{"compound": "Hf₅Zn", "space_group": "Cmmm", "method": "DFT-PBEsol", "near-Fermi-level density of states (DOS, window half-width ≈ 0.4 eV) [states/eV per atom]": 1.016}
{"compound": "Hf₂Ti₂VN₅", "space_group": "R-3m", "method": "DFT-PBEsol", "near-Fermi-level density of states (DOS, window half-width ≈ 0.4 eV) [states/eV per atom]": 0.474, "Voigt–Reuss–Hill shear modulus [GPa]": 174.2, "VRH-averaged elastic modulus E [GPa]": 436.2, "elastic stiffness coefficient c11 [GPa]": 504.6, "elastic stiffness coefficient c12 [GPa]": 164.0, "elastic stiffness coefficient c13 [GPa]": 205.4}
{"compound": "BaRh₂Sb", "space_group": "R-3m", "system": "Ge incorporated on the Sb sublattice, substitution level 1/8", "method": "r²SCAN+rVV10", "near-Fermi-level density of states (DOS, window half-width ≈ 0.4 eV) [states/eV per atom]": 0.447}
{"compound": "Ta₂WCN₂", "space_group": "P1", "system": "O incorporated on the N sublattice (site 2 of 2), substitution level 1/12", "method": "DFT-r2SCAN", "near-Fermi-level density of states (DOS, window half-width ≈ 0.4 eV) [states/eV per atom]": 0.187}
{"compound": "MgScMoO₄", "space_group": "Imma", "method": "DFT-PBEsol", "remark": "doubtful: a reported test of magnetic order or of stability may not show what is said of it", "near-Fermi-level density of states (DOS, window half-width ≈ 0.4 eV) [states/eV per atom]": 0.367}
{"compound": "Ir₃PtAl₄", "space_group": "P4/mmm", "system": "neutral Al-on-Pt antisite, cell size N_atoms = 32", "method": "MVS", "near-Fermi-level density of states (DOS, window half-width ≈ 0.4 eV) [states/eV per atom]": 0.218}
{"compound": "NiAlSn", "space_group": "F-43m", "system": "neutral Sn vacancy defect, cell size N_atoms = 24", "method": "SCAN+rVV10", "near-Fermi-level density of states (DOS, window half-width ≈ 0.4 eV) [states/eV per atom]": 0.389}
{"compound": "Ba₂Pt₃PdGa₄", "space_group": "C222", "system": "Sn incorporated on the Ga sublattice (site 3 of 3), substitution level 1/12", "method": "DFT-r2SCAN", "near-Fermi-level density of states (DOS, window half-width ≈ 0.4 eV) [states/eV per atom]": 0.512}